DFT results

W₂Zr₂C₃ (Imm2, orthorhombic) by DFT-LDA → density of states within about 0.2 eV of the Fermi energy 0.458 states/eV per atom